orthorhombic GaTa₄Te₂Se₂S₄ in Imm2 by r2SCAN+SOC (remark: doubtful: the cell and its end members may not have kept one structure) → Ta₄GaTe₄S₄–Ta₄GaSe₄S₄ mixing energy (F4̄3m endmembers as reference) 8.477 meV atom⁻¹